Computed values

Q: What does LAK on r2SCAN geometries give for a Ga atom (bonded to 4 O; 2.71 Å from the defect) at an O vacancy holding one H (charge +1; as H on metal; the missing O was bonded to 3 In and 1 Ga; nearest metals In at 2.5 Å, In at 2.5 Å, In at 2.7 Å, Ga at 2.7 Å and In at 3.0 Å) in amorphous In-Ga-O with In:Ga = 1:1 (remark: such values missed their lab check; a learned potential made the glass; includes a lasting rearrangement of the glass)?
A: The nuclear quadrupole coupling constant C_Q of ⁷¹Ga is 12.4 MHz.

Q: What does r2SCAN give for Re on Sn's site in rutile SnO2 (space group P42/mnm) (net spin 1 μB at charge +2 and 2 μB at charge +1) (remark: such energies were too low in their lab check)?
A: The optical ionization energy (vertical) for electron detrapping from charge +1 is 1.37 eV and the vertical optical emission energy, defect to valence band, charge +1 before capture is 0.40 eV.

Task: estimate the PBEsol result for the band of the Ti-O stretch of O bonded to Hf and Ti (one mode per cell) at the reacting site after the step Hf-O-H* + Ti(OMe)4 → Hf-O-Ti(OMe)3* + MeOH (earlier: HfCl4 binds at O-H and loses Cl as HCl, then H2O replaces the grafted group's Cl with OH, releasing HCl (three times)) on SiO2(101) (α-cristobalite, 4.9 single silanols/nm²) (1.6 nm² cell) (remark: such values missed their lab check in r2SCAN+rVV10; the product may have lower forms; less sure, as it couples to atoms that were held).
Answer: harmonic vibrational frequency 765 cm⁻¹

Task: estimate the LAK on r2SCAN geometries result for an O atom (bonded to 1 In, 1 Ga and 1 Zn; to 1 In, 1 Ga and 2 Zn without the defect; 3.72 Å from the defect) at an O vacancy (charge +2; the missing O was bonded to 1 In, 1 Ga and 1 Zn; nearest metals In at 2.1 Å, Ga at 2.4 Å, Zn at 2.7 Å, Ga at 3.6 Å and Ga at 3.7 Å) in amorphous InGaZnO4 (cooled at 3 K/ps) (remark: such values missed their lab check; a learned potential made the glass; includes a lasting rearrangement of the glass).
Answer: electric quadrupole coupling constant C_Q of the O-17 nucleus 3.93 MHz

Task: estimate the r2SCAN-D4//ωB97X-D3(BJ) result for the gas-phase dissociative electron attachment e⁻ + SbMe2(tBu) → SbMe2 + tBu⁻ (remark: not checked against measurements).
Answer: thermochemical onset at 0 K 2.09 eV

Q: What does r2SCAN+rVV10 give for 2-atom Re cluster on a free-standing MoS2 monolayer with 1/16 of the top-layer S atoms removed (lowest form found, unreacted with the surface) (remark: this method missed its lab check; each separated part has a vacancy of its own; rests on an intact structure that is metastable against reacting with the surface; the flat form isn't level)?
A: The binding energy per atom relative to isolated adatoms (positive = bound) is -0.14 eV and the reaction energy for cluster(N) → cluster(N−1) + isolated adatom, all adsorbed is -0.28 eV.

Q: What does ωB97X-D3(BJ) give for the transition state of the gas-phase protolysis Pt(CH3)(cod)Cl + HCl → Pt(cod)Cl2 + CH4 (singlet path; cod: 1,5-cyclooctadiene)?
A: The magnitude of the imaginary vibrational frequency is 897 cm⁻¹, the bond length d_Pt–H of the additional bond between the two reacting species is 1.94 Å, the Mayer bond order for the additional inter-reactant Pt-H bond is 0.13 and the Hirshfeld fragment charge (first reactant) is 0.37 e.

Q: What does r2SCAN give for diffusion of the pair of substitutional Ta and a vacancy on Ni sites along the Σ3 (112)[1-10] symmetric tilt grain boundary in CsCl-type NiAl (remark: not checked against measurements; a path might leave an antisite behind; a lower path may exist)?
A: The migration barrier along [1-10] is 2.85 eV, the migration barrier along [11-1] is 3.07 eV, the minimum migration barrier over directions, relative to the bulk value is 0.09 eV and the migration barrier in the easiest direction minus the bulk's, plus the segregation energy is -0.88 eV.

Q: What does HSE06 give for a Mo substitutional on Zn in inverse spinel Zn2SnO4 (space group P4122) (on the 4a site with 6 O neighbours at a mean 2.13 Å) (remark: a lower state may be missing; a further charge may be stable)?
A: The highest stable charge state is 4 e and the lowest stable defect charge state is 0.00 e.

Q: What does HSE06 (relaxed in HSE06) give for Cl on O's site in amorphous In-Ga-Zn oxide (In:Ga:Zn = 1:1:4) (at an O site originally bonded to Ga at 1.84 Å, Zn at 1.99 Å, In at 2.18 Å, Zn at 2.25 Å) (remark: a learned potential made the glass; not checked against measurements; one site in one model)?
A: The Fermi level, counted upwards from the conduction band minimum, at which the ion takes two electrons and parts into a neutral O vacancy and a distant ion (charge +1) is 0.13 eV.

Q: What does r2SCAN+rVV10 give for a Ru atom (bonded to 8 C) of intact adsorbed RuCpEt(CO)2 on hydroxylated monoclinic ZrO2(-111) surface (4.5 bridging OH/nm²) (coverage 0.75 per nm²)?
A: The shortest Ru–C bond is 1.83 Å, the maximum Ru–C bond length is 2.29 Å and the z − z(top heavy atom of the adsorbate-free surface) is 2.7 Å.

Task: estimate the r2SCAN+rVV10 result for layered hexagonal (held flat) AlN with Mg on 8.33% of the cation sites and Ge on 8.33% of the cation sites (stress-free, one quasi-random Al40Mg4Ge4N48 cell) (remark: not checked against measurements).
Answer: a 3.310 Å and c-axis lattice constant 4.178 Å

Task: estimate the RPBE result for a 5-atom Sb cluster on the bare RuO2(110) surface (lowest form found, unreacted with the surface) (remark: the same calculation in r2SCAN+rVV10 missed its lab check; the slab's magnetism may be an artefact).
Answer: binding energy per atom relative to isolated adatoms (positive = bound) 0.53 eV, Eb/n relative to isolated gas-phase atoms (positive = bound) 2.56 eV and binding energy relative to separate adsorbed clusters of 3 and 2 atoms (positive if bound) 0.34 eV

Task: estimate the RPBE result for TiAl (space group P4/mmm) (L10 structure, in shear on (001) along [100], other stresses relaxed) (remark: past the first instability in r2SCAN).
Answer: true shear stress at a shear strain of 21% 14.8 GPa and true shear stress at a shear strain of 22.8% 14.6 GPa

Task: estimate the r2SCAN+rVV10 result for the reaction Si-C + H2S → Si-SH + H-C of one molecule with one Si-C bond in amorphous SiOCN with 11% H (modelled as Si40O40N18C10H14) (at one 2.03 Å bond picked for a low transition state, with the attacked Si bonded to 1 O, 1 N and 2 C, and the leaving C to 4 Si at angles of 99°, 115° and 116° to the bond, before the molecule comes) (remark: the glass is a bond-switching model).
Answer: QTAIM charge of the attacked Si center 2.93 e and net Bader charge on the departing C -2.69 e

Task: estimate the CCSD(T)//ωB97X-D3(BJ) result for the gas-phase dissociation LaCl2(OEt) → LaCl2 + OEt (remark: not checked against measurements; a structure keeps a stray imaginary mode).
Answer: bond dissociation energy at 0 K 5.08 eV

Q: What does PBE0-D3(BJ)//ωB97X-D3(BJ) give for an intermediate complex in the ligand exchange Hf(CH3O)4 + AlCl3 → Hf(CH3O)3Cl + Al(CH3O)Cl2 in the gas phase (singlet, with both the old and the new bonds) (remark: not checked against measurements)?
A: The relative enthalpy at 298 K (vs. separated reactants) is -192.8 kJ mol⁻¹.

Task: estimate the HSE06+D3(BJ)//r2SCAN+rVV10 result for a 4-atom Re cluster on bare β-Si3N4(0001) (unreacted with the surface) (remark: the same calculation in r2SCAN+rVV10 missed its lab check; the surface is metastable, as it has a lower form; the flat form isn't level).
Answer: energy of the heaped or upright form relative to the flat-lying form -0.23 eV

Task: estimate the PBEsol on HSE06 geometries result for Cr on Ga's site in zinc-blende GaP (space group F-43m) (charge 0, spin 3/2, about C3v symmetry, nucleus: Ga with 4 P at 2.36 to 2.38 Å, 3.83 Å from the atom with the most spin, mean of 6 alike).
Answer: Voronoi spin population of the atom 0.009 electrons

Task: estimate the HSE06 result for a Ca substitutional on Hf next to a Nb substitutional on Hf in monoclinic HfO2 (space group P21/c) (charge -2, spin 1/2, about C1 symmetry, nucleus: Ca with 7 O at 2.21 to 2.41 Å, part of the defect, 3.26 Å from the atom with the most spin).
Answer: ⁴³Ca quadrupolar coupling constant CQ -1.52 MHz, asymmetry parameter η 0.88 and Voronoi spin population of the atom 0.000 electrons

Task: estimate the r2SCAN+rVV10 result for the band of the torsion of NH2 bonded to Ga (mixed with the Ga-N stretch of NH2 bonded to Ga; the 2nd highest in wavenumber of 4 such; one mode per cell) on (0001) surface of GaN with three quarters of the outermost gallium atoms bonded to NH2 and the remainder to NH3 (1.0 nm² cell) (remark: the slab has an unscreened polarization field).
Answer: participation of the named motion in the band 58 %

Q: What does rev-vdW-DF2 give for the reaction IrCp(CO)2* → Ir(CO)2* + (Cp)* on Ir(211) precovered with 5.5 H per nm² (1.82 nm² cell) (remark: this method missed its lab check on clean surfaces' barriers; an adsorbate's ring lies on the surface, and has nearly left its metal; the saddle is mainly another motion than the bond's breaking)?
A: The activation energy (Ea) relative to the adsorbed reactant state is 0.17 eV.

Task: estimate the r2SCAN+rVV10 result for Mg-doped m-HfO2 (space group P21/c), 3.12 cat.% Mg, with 1.56% compensating and 1.56% uncompensated vacancies on the O sites (stress-free, one quasi-random Hf31MgO62 cell) (remark: not checked against measurements).
Answer: bulk modulus (Voigt–Reuss–Hill average) 188 GPa and GH 98 GPa

Q: What does ωB97X-D3(BJ) give for an intermediate complex in the ligand exchange TiHF3 + AlH3 → TiH2F2 + AlH2F in the gas phase (singlet, with both the old and the new bonds)?
A: The ΔS with respect to the free reactants at 298 K and 1 bar is -142.3 J/(mol K), the bond length d_Ti–Al of the additional bond between the two reacting species is 2.84 Å, the Mayer bond order for the additional inter-reactant Ti-Al bond is 0.24 and the Hirshfeld fragment charge (first reactant) is -0.05 e.

Q: What does ωB97X-D3(BJ) give for the reactant complex of the gas-phase protolysis Ir(cod)Cp + HCOOH → Ir(HCOO)(cod) + CpH (singlet; cod: 1,5-cyclooctadiene)?
A: The ΔS with respect to the free reactants at 298 K and 1 bar is -162.3 J/(mol K) and the Hirshfeld fragment charge (first reactant) is 0.05 e.

Q: What does CCSD(T)//ωB97X-D3(BJ) give for the gas-phase ligand-exchange reaction Rh(CH2CHCH2)(CO)2 + SiCl(CH3)3 → RhCl(CO)2 + Si(CH2CHCH2)(CH3)3 (remark: not checked against measurements)?
A: The 298 K reaction enthalpy is 144.5 kJ mol⁻¹.

Task: estimate the PBEsol result for RhSi (space group P213) (B20 structure).
Answer: lattice constant a 4.674 Å
Measurements on it find a = 4.675 Å (FeSi type (B20), X-ray diffraction).

Q: What does r2SCAN with semicore states give for a Ga atom (bonded to 5 O at 1.84 to 2.29 Å) (the lower in coupling of 2 such) in amorphous multicomponent oxide with In, Ga and Zn cations in a mole ratio of 2:3:1 (defect-free, quenched sample 7) (remark: such values missed their lab check; a learned potential made the glass)?
A: The nuclear quadrupole coupling constant C_Q of ⁷¹Ga is -29.4 MHz.

Q: What does RPBE//rev-vdW-DF2 give for the reaction Ni(CH2CHCH2)Cp(g) + 8 H2O2(g) → Ni(s) + 8 CO2(g) + 13 H2(g) (remark: this method missed its lab check, putting depositions too far uphill)?
A: The E_elec(products) − E_elec(reactants) is -22.41 eV, the free energy of reaction, ΔGr, at 200 °C and a partial pressure of 1 bar for each gas is -31.34 eV, the free energy of reaction, ΔGr, at 300 °C and a partial pressure of 1 bar for each gas is -32.70 eV and the free energy of reaction, ΔGr, at 400 °C and a partial pressure of 1 bar for each gas is -34.08 eV.

Task: estimate the binary-encounter-Bethe (BEB) theory on G0W0 levels//ωB97X-D3(BJ) result for gaseous La(SH)3 (name: tris(sulfanyl)lanthanum) (remark: not checked against measurements).
Answer: 10 eV total electron ionisation (EI) cross-section 0.227 Å², 12 eV total electron ionisation (EI) cross-section 2.41 Å², 15 eV total electron ionisation (EI) cross-section 5.76 Å², 20 eV total electron ionisation (EI) cross-section 10.4 Å², 30 eV total electron ionisation (EI) cross-section 15.8 Å² and 50 eV total electron ionisation (EI) cross-section 19.2 Å²

Q: What does RPBE ΔSCF on r2SCAN+rVV10 geometries give for a surface Pt atom (bonded to H and 9 Pt, and to Si of the adsorbate; 0.1 Å above the adsorbate-free surface's top heavy atom) beside reacted SiH3(NiPr2) (split into C6H14NSi (on Pt) and 3 × H (on Pt)) on bare Pt(111) slab (coverage 0.94 per nm²) (remark: its lab check passed, but had no case like this; other products may be lower)?
A: The Pt 4f7/2 BE (vs. EF, one-point calibration to experiment) is 71.41 eV and the XPS chemical shift of Pt 4f7/2 from the substrate component is 0.34 eV.

Task: estimate the HSE06+rVV10 on r2SCAN+rVV10 geometries result for one Nb adatom on free-standing monolayer 1H-MoS2 with one Mo replaced by Re (where it lands, in a periodic sheet of 81 atoms).
Answer: E_HOMO − E_vac (atom side) -4.80 eV and lowest unoccupied molecular orbital (LUMO) energy with respect to the vacuum on the atom's side of the sheet -3.86 eV